First-principles data

Formula & Space group & Case & Theory & Result \\
\hline
Y$_{2}$Ir$_{2}$In & #71 & +3% biaxial strain in the (100) plane & SCAN & density of states within about 0.2 eV of the Fermi level 0.646 states/eV per atom \\
Ta2VB4 & Immm & - & DFT (LDA) & density of states within about 0.2 eV of the Fermi level 0.368 states/eV per atom \\
La$_{2}$AuSi$_{3}$ & #187 & - & DFT (LDA) & density of states within about 0.2 eV of the Fermi level 0.587 states/eV per atom \\
Hf$_{2}$OSe & #194 & - & DFT-HSE06 & density of states within about 0.2 eV of the Fermi level 0.190 states/eV per atom \\
AgCuZn$_{4}$ & #123 & - & r2SCAN+D3(BJ) & density of states within about 0.2 eV of the Fermi level 0.315 states/eV per atom \\
Pt & I4/mmm & - & DFT-HSE06 & density of states within about 0.2 eV of the Fermi level 0.881 states/eV per atom; mean Fermi velocity 8.151 10⁵ m/s \\
ZnZr & #164 & on the lattice of MgZr & TM & density of states within about 0.2 eV of the Fermi level 0.945 states/eV per atom; mean Fermi velocity 2.844 10⁵ m/s \\
Ir$_{3}$Pd & #166 & - & DFT-PBEsol & density of states within about 0.2 eV of the Fermi level 1.107 states/eV per atom; mean Fermi velocity 4.782 10⁵ m/s \\